First-principles data

formula  symmetry  case  method  remark  result
XeF₂ adsorbate on a bare β-Ga₂O₃(010) slab  -  undissociated, 0.73 molecules/nm²  RPBE-D3//r2SCAN+rVV10  not checked against measurements; the surface is metastable, as it has a lower form; at best metastable, as a reacted form is lower in r2SCAN+rVV10  E_slab+ads − E_slab − E_ads,free -0.83 eV
amorphous In-Ga-O with In:Ga = 1:5  -  O atom (bonded to 3 Ga; to 4 Ga without the defect; 3.06 Å from the defect) at an O vacancy (charge 0; the missing O was bonded to 1 In and 2 Ga; nearest metals Ga at 1.6 Å, Ga at 2.1 Å, In at 2.2 Å, Ga at 3.0 Å and Ga at 3.3 Å)  LAK on r2SCAN geometries  such values missed their lab check; a learned potential made the glass  ¹⁷O quadrupole coupling constant (C_Q) 2.70 MHz
amorphous InGaZnO_x (In/Ga/Zn molar ratio 2/1/2)  -  O atom (bonded to 1 In and 3 Zn; 3.55 Å from the defect) at an O vacancy with one H 2.2 Å away (charge -1; as H on metal; the missing O was bonded to 3 In and 1 Ga; the metals nearest to the vacant site are Ga at 1.6 Å, In at 2.2 Å, In at 2.5 Å, In at 2.5 Å and Ga at 3.4 Å)  DFT (r2SCAN)  not checked against measurements; a learned potential made the glass; it may ionize in a larger cell; metals trap two of the electrons, and in HSE06 such forms are almost never as stable as charge +1; without the cell's charged background, about 0.2 eV higher per unit of positive charge; with the core hole its sign may differ  initial-state ΔBE(O 1s) vs. the O mean in the defect-free film -0.46 eV; initial-state O 1s core-level binding energy shift relative to the same atom in the defect-free structure -0.36 eV
monoclinic ZrO₂  -  pair made of substitutional Ta on the Zr site and substitutional N on the O site, charge +1, spin 1/2, on the O site with 3 Zr at a mean 2.09 Å, about C1 symmetry, nucleus: O with 1 Ta at 2.20 Å and 3 Zr at 2.20 to 2.30 Å, 2.84 Å from the atom with the most spin  PBEsol on HSE06 geometries  this charge is never the stable one  isotropic ¹⁷O HFCC -6.46 MHz; electron–nuclear dipolar coupling constant T for ¹⁷O (A∥ = A_iso + 2T) -4.36 MHz; ¹⁷O NQCC -1.70 MHz; spin-up minus spin-down electron count in the atom's Voronoi cell 0.027 electrons
2H-AlN  -  pair made of substitutional S on the N site and substitutional Ca on the Al site, charge +1, spin 1/2, about Cs symmetry, nucleus: N with 3 Al at 1.89 to 1.97 Å and 1 Ca at 2.18 Å, with the most spin  r2SCAN on HSE06 geometries  in a test radical the isotropic part was over 25% off the all-electron value  ¹⁴N isotropic hyperfine coupling constant 41.6 MHz; nitrogen-14 anisotropic hyperfine parameter (A∥ − a)/2 32.4 MHz
bixbyite In₂O₃  Ia3̄, #206  substitutional Mg on the In site, at the 24d position, 6 × O at ⟨d⟩ = 2.19 Å  r2SCAN with HSE06 band edges  this method missed its lab check  highest stable defect charge state 1 e; lowest stable charge state -1 e
amorphous InGaZnO_x (In/Ga/Zn molar ratio 1/1/2)  -  O atom (neighbours Ga at 1.80 Å (which has 4 O), Ga at 1.87 Å (4 O), In at 2.13 Å (6 O); 2.96 Å from the defect) at an O vacancy holding one H (charge +1; as H on metal; the missing O was bonded to 1 Ga and 3 Zn; nearest metals Zn at 1.8 Å, Zn at 1.8 Å, Zn at 2.2 Å, Ga at 2.7 Å and Zn at 3.3 Å)  DFT (r2SCAN)  not checked against measurements; a learned potential made the glass; without the cell's charged background, about 0.2 eV higher per unit of positive charge; with the core hole its sign may differ  initial-state ΔBE(O 1s) vs. the O mean in the defect-free film 0.67 eV; initial-state O 1s core-level binding energy shift relative to the same atom in the defect-free structure 0.42 eV
(101) surface of α-cristobalite SiO₂ with 4.9 Q³ silanols/nm²  -  band of the O-H stretch of weakly hydrogen-bonded OH bonded to Si (the lower in wavenumber of 2 such; 2 modes per cell) at the reacting site before the step O-SiMe3* + Sn(NMe2)4 → O-Sn(NMe2)3* + SiMe3(NMe2) (earlier: SiMe3(NMe2) binds at O-H and loses NMe2 as HNMe2), cell covering 1.6 square nanometres  rev-vdW-DF2  -  average length of the stretching bonds 0.981 Å
Sn-segregated Ru(0001)/α-quartz SiO₂(0001) coincidence interface, O-terminated  -  A = 0.82 nm² per solute, coincidence lattice of 13:4 surface meshes, azimuthal rotation 13.9°, SiO₂ strained by -0.9% and -0.9%  RPBE  the same calculation in r2SCAN missed its lab check; an idealized interface, with no sites tried inside the SiO2; the fracture surfaces are metastable; the bare oxygen-rich face may have a lower form  Rice-Wang strengthening energy per solute atom (positive = strengthening, negative = embrittling), solute remaining on the Ru surface -1.00 eV
O vacancy in amorphous In–Sn–O with a cation ratio In:Sn of 1:1  -  site-averaged  HSE06 (relaxed in HSE06) + transition-state theory with r2SCAN prefactors  a learned potential made the glass; not checked against measurements  log10 k_hop(100 °C) in s⁻¹, minimum-E_m vacancy jump, vacancy charge +2 4.2; log10 k_hop(250 °C) in s⁻¹, minimum-E_m vacancy jump, vacancy charge +2 6.8; log10 k_hop(400 °C) in s⁻¹, minimum-E_m vacancy jump, vacancy charge +2 8.2
bare Ta(110)  -  surface Ta atom (bonded to 10 Ta, and to Cl and Al of the adsorbate; level with the adsorbate-free surface's top heavy atom) beside reacted AlMe2Cl (split into C2H5Al (on Ta), H (on Ta) and Cl (on Ta)), coverage 0.81 per nm²  r2SCAN+rVV10  other products may be lower  lower end of the Ta–Ta bond-length range 2.72 Å; longest Ta-Ta bond distance 3.40 Å; Ta–Cl(ads) bond length 2.63 Å; Ta–Al(ads) bond length 3.04 Å
TiN(111)/orthorhombic Hf₀.₅Zr₀.₅O₂/TiN(111) stack with 5.6 additional O atoms per nm²  -  Ti atom (bonded to 2 N at 2.07 Å, 3 O at 2.07 to 2.29 Å and 1 F at 2.22 Å; bonded to the added F; in the electrode's outer plane that the polarization points towards) at F on N's site (1.0 Å into the electrode from the electrode's outer plane that the polarization points towards) in a stack  r2SCAN ΔSCF  atoms' shifts narrowly missed their lab check; one small model of the interface; the oxide has a head-to-head domain wall  Fermi-level-referenced Ti 2p3/2 binding energy (calibrated with one measured line) 454.63 eV; Ti 2p core-level shift relative to the mean binding energy inside the defect-free electrode -0.52 eV